Calculations on Al₄P₃Sb in Cm, no. 8 (with the lattice vectors of Ga₄P₃Sb) with PBE0+D3(BJ)-ATM yield a theoretical energy band gap of 1.93 eV.